TiFe6Si in P4/mmm by r2SCAN meta-GGA => lead of parallel spins over the best other order 135 meV per magnetic atom
cubic Nb3Sn by r2SCAN meta-GGA (remark: the magnetic order is undecided) => lead of parallel spins over the best other order 0.0 meV per magnetic atom
ScFeZnGa4 in P4/mmm by r2SCAN meta-GGA => lead of parallel spins over the best other order -147 meV per magnetic atom
La2FePdO6 in C2/m by r2SCAN meta-GGA (remark: the magnetic order is undecided) => lead of parallel spins over the best other order -0.1 meV per magnetic atom
Tl2Mn2ThSe5 in C2/m by r2SCAN meta-GGA => lead of parallel spins over the best other order -81 meV per magnetic atom
Mg2MnSbN in P4/mmm by r2SCAN meta-GGA => lead of parallel spins over the best other order -153 meV per magnetic atom
CuBeF4 in P2_1/c by r²SCAN+rVV10 (remark: the magnetic order is undecided) => lead of parallel spins over the best other order -1 meV per magnetic atom
Li4IrH3 in P-6m2 by r2SCAN meta-GGA => lead of parallel spins over the best other order 1 meV per magnetic atom
B2 ScMg in Pm-3m by r2SCAN meta-GGA (remark: the magnetic order is undecided) => lead of parallel spins over the best other order -2 meV per magnetic atom
MnP in P6_3/mmc by r2SCAN meta-GGA => lead of parallel spins over the best other order -37 meV per magnetic atom
Cs2SeI4 in I4/mmm by r²SCAN+rVV10 (remark: the magnetic order is undecided) => lead of parallel spins over the best other order -2.9 meV per magnetic atom